isolated neutral Ni–Pd diatomic system, lowest unrestricted SCF solution located by scalar-relativistic r2SCAN (remark: spin-contaminated, so the true ground state's may differ) → net number of unpaired spins (0.5 Å apart) 0.00, net number of unpaired spins (1.1 Å apart) 0.00, net number of unpaired spins (1.2 Å apart) 0.00
reaction POF₃* → PF₃* + O* on Ir(111) precovered with 2.9 PF₃ per nm², supercell area of 1.03 nm² by r2SCAN+rVV10//rev-vdW-DF2 (remark: not checked against measurements) → reaction energy (each species adsorbed separately) -0.67 eV
low quartz (SiO₂), substitutional C on the O site, charge -1, spin 1/2, about C1 symmetry, nucleus: Si with 3 O at 1.65 to 1.66 Å and 1 C at 1.74 Å, 1.74 Å from the atom with the most spin by r2SCAN on HSE06 geometries (remark: the isotropic part lacks core polarization) → isotropic ²⁹Si hyperfine coupling a 47.2 MHz, axial ²⁹Si hyperfine coupling b (A∥ = a + 2b) -3.83 MHz
V_O–2H complex near the interface of a-Al₂O₃ on a-InGaZnO₄, in the amorphous InGaZnO₄, 1.5 Å away from interface 1 by HISS (remark: one site in one model; a metastable level in HSE06; the passivant doesn't stay bonded at the defect; the same calculation in HSE06 missed its lab check) → transition level above valence band of amorphous InGaZnO4 (+3/+2) 1.57 eV
HI* dissociation into H* + I* over Si-terminated PtSi(011) (axis order b < a < c) by r2SCAN+rVV10//rev-vdW-DF2 (remark: not checked against measurements) → reaction energy (each species adsorbed separately) -2.30 eV
Ru(EtCp)2 adsorbed on bare Cu2O(111), coverage 0.81 per nm², intact by rev-vdW-DF2//r2SCAN+rVV10 (remark: not checked against measurements; the surface is metastable, as it has a lower form) → adsorption energy (negative if bound) -1.39 eV
gas-phase ion-pair formation e⁻ + LaCl2(SMe) → LaCl2⁺ + SMe⁻ + e⁻ by CCSD(T)//ωB97X-D3(BJ) (remark: not checked against measurements) → thermochemical threshold energy at 0 K 7.87 eV
rutile TaO₂, r2SCAN-relaxed structure by HSE06 + Boltzmann transport with a constant mean free path (remark: the same calculation in r2SCAN missed its lab check; the lattice has imaginary phonons at 295 K in one or more functionals; so anisotropic that a polycrystal's value can lie far from the mean) → apparent carrier density from the size of the mean Hall coefficient at 295 K 0.945 ×10²² cm⁻³, Hall mobility at 295 K per nm of mean free path 4.71 cm²/(V s)
amorphous In2O3, O atom (neighbours In at 2.10 Å (which has 6 O), In at 2.19 Å (6 O), In at 2.19 Å (6 O)), defect-free, quenched sample 4, 1 eV broadening, energy scale calibrated to ZnO's measured peak by r2SCAN with half a core hole (remark: not checked against measurements; a learned potential made the glass) → peak cross-section of the O K-edge absorption (1st of 5 peaks) 1.07 Mb, peak cross-section of the O K-edge absorption (2nd of 5 peaks) 0.72 Mb, peak cross-section of the O K-edge absorption (3rd of 5 peaks) 1.08 Mb, peak cross-section of the O K-edge absorption (4th of 5 peaks) 0.41 Mb, peak cross-section of the O K-edge absorption (5th of 5 peaks) 0.49 Mb
gas-phase reaction HfCl4 + Si(OH)(CH3)(OSiH3)2 → Hf(OSi(CH3)(OSiH3)2)Cl3 + HCl, second reactant: a molecular model of a silanol beside a methyl; surface modeled: a low-k organosilicate by ωB97M-V//ωB97X-D3(BJ) (remark: not checked against measurements; the saddle lies below the separated products; another of the model's groups binds in the highest saddle, which may lie too low) → activation enthalpy at 298 K (from separated reactants, singlet path) -33.3 kJ/mol
tin-doped ZrO₂, monoclinic P21/c polymorph, 12.5% cation-site doping, no applied stress, one SQS realization with cell contents Zr₂₈Sn₄O₆₄ by DFT (LDA) (remark: not checked against measurements) → shortest edge of the pseudocubic cell 5.083 Å, middle edge of the pseudocubic cell 5.169 Å, longest edge of the pseudocubic cell 5.252 Å
ligand substitution [Zn(H₂O)₆]²⁺ + H₂NSO₃⁻ ⇄ [Zn(H₂NSO₃)(H₂O)₅]⁺ + H₂O in aqueous medium, ligand, in any protonation state: sulfamate by r2SCAN-D4/SMD//B3LYP-D4 with 12 explicit outer waters (remark: the same calculation in ωB97M-V/SMD missed its lab check; the method's mean absolute error on like measurements is 1.9 log units; a structure keeps a stray imaginary mode) → log10 of the binding constant at 25 °C 1.5
GaN, pair made of substitutional B on the Ga site and substitutional P on the N site, ground-state configuration in each charge state by DFT (r2SCAN) (remark: not checked against measurements) → lowest principal value of the elastic dipole (positive if it expands the crystal) (charge 0) -0.5 eV, middle principal value of the elastic dipole (positive if it expands the crystal) (charge 0) 0.7 eV, highest principal value of the elastic dipole (positive if it expands the crystal) (charge 0) 5.3 eV
hydroxylated (010) face of beta-Ga₂O₃, originally bearing 5.8 terminal and 5.8 bridging OH per square nanometer, of which 8.7 per square nanometer are replaced by chlorine, reaction OH(surface) + HCl(g) → Cl(surface) + H2O(g), 1.37 nm² supercell by RPBE//r2SCAN+rVV10 (remark: not checked against measurements; a rebuilt layer, which a real surface needn't reach) → mean reaction energy (from zero up to this coverage) -0.18 eV, mean reaction energy (from 5.8 per nm² up to this coverage) 0.05 eV
C [No. 227], Ni at an interstitial site, growth conditions chosen to minimise the dopant's formation energy, Ni chemical potential 0 eV referenced to the element by r2SCAN with HSE06 band edges (remark: a lower state may be missing; an unsure finite-size correction; not checked against measurements) → formation energy with Fermi level at valence band top (charge +2) 13.73 eV
Al(C2H5)Cl2 adsorbed on Al-terminated γ-TiAl(110) by RPBE//rev-vdW-DF2 (remark: the same calculation in rev-vdW-DF2 missed its lab check on binding energies) → harmonic free energy of adsorption at 10 Pa (200 °C) 0.38 eV, harmonic free energy of adsorption at 10 Pa (300 °C) 0.65 eV, harmonic free energy of adsorption at 10 Pa (400 °C) 0.91 eV
Si(110) slab with H atoms on the remaining surface sites, band of the Si-H stretch of SiH bonded to three Si (2 modes per cell) at the reacting site after the step SiH2Cl* → SiH* + HCl(g) (at two bonded surface atoms (Si-SiH2Cl and Si-H)), 1.3 nm² surface cell by r2SCAN+rVV10 (remark: the product may have lower forms) → harmonic wavenumber (intensity-weighted mean) 2149 cm-1, anharmonic wavenumber (Morse estimate) 2069 cm-1, harmonic wavenumber with D in place of H 1545 cm-1
the gas-phase protolysis In(CH3)3 + HCOOH → In(HCOO)(CH3)2 + CH4 by ωB97X-D3(BJ) → In-C distance (reacting bond in the first reactant) 2.15 Å, In-C Mayer bond order (reacting bond in the first reactant) 1.03, Hirshfeld charge on the In in the first reactant 0.60 e, H-O distance (reacting bond in the second reactant) 0.97 Å, H-O Mayer bond order (reacting bond in the second reactant) 0.95
water-induced Si–O bond scission in aqueous Si(OH)₂F-OSi(OH)₃ (a molecular model of SiO₂), neat H₂O, associative path, 3 added explicit H₂O by DLPNO-CCSD(T)/CBS//B3LYP-D4 plus ωB97M-V/SMD solvation (remark: this method missed its lab check) → Gibbs energy of the reactant complex relative to the separated reactants (25 °C) 5.7 kJ/mol, Gibbs energy of the first transition state relative to the separated reactants (Si-O forms, 25 °C) 41.0 kJ/mol, Gibbs energy of the first intermediate relative to the separated reactants (adduct, 25 °C) 34.6 kJ/mol, Gibbs energy of the second intermediate relative to the separated reactants (adduct, 25 °C) 61.8 kJ/mol, Gibbs energy of the third intermediate relative to the separated reactants (adduct, 25 °C) 55.4 kJ/mol, Gibbs energy of the fourth transition state relative to the separated reactants (Si-O breaks, 25 °C) 58.3 kJ/mol
amorphous Ga-Zn oxide (Ga:Zn = 1:5), O atom (bonded to 3 Zn; 3.82 Å from the defect) at an O vacancy holding two H (charge 0; as two H on metals; the missing O was bonded to 2 Ga and 1 Zn; nearest metals Ga at 1.7 Å, Zn at 1.9 Å, Ga at 2.9 Å, Zn at 3.4 Å and Zn at 3.6 Å) by HSE06 on r2SCAN geometries (remark: such values missed their lab check; a learned potential made the glass; includes a lasting rearrangement of the glass) → quadrupole coupling C_Q of ¹⁷O 5.26 MHz
near-interface hydrogen interstitial in Al₂O₃/4H-SiC(0001), 5.2 Å into the 4H-SiC from interface 1, the Si face, (0001), of 4H-SiC against Al2O3, bonded to 1 C + 1 Si at charge +1, bonded to 4 Si at charge -1 by hybrid DFT (HSE06) (remark: one site in one model; this method missed its lab check; includes rebonding) → mass-weighted displacement ΔQ between the charge states (+1/-1) 2.9 amu^½ Å
Rh(211) with adsorbed Rh(CH₂CHCH₂)(CO) by optB88-vdW//rev-vdW-DF2 (remark: the same calculation in rev-vdW-DF2 missed its lab check) → formation energy (against Rh(s), CH4(g), H2O(g) and H2(g)) 2.36 eV
reaction Mo(SiH₃)F₅(g) + e⁻ → MoF₅(g) + SiH₃⁻(g) by ωB97M-V//ωB97X-D3(BJ) (remark: not checked against measurements) → thermochemical threshold energy at 0 K -0.47 eV
gas-phase EI fragmentation CHClI + e⁻ → [CHI]⁺ + Cl + 2e⁻ by ωB97M-V//ωB97X-D3(BJ) (remark: not checked against measurements) → thermochemical threshold energy at 0 K 12.37 eV